Simulation summary

Calculations on Mg₃Zn₃Al₄N₈ (space group C2) (+3% strain along [010], no Poisson relaxation) with HSE06@PBE yield a computed smallest direct gap of 3.149 eV. Calculations on LaYTa₂O₈ (space group P2) with DFT (PBE) yield a computed smallest direct gap of 4.168 eV.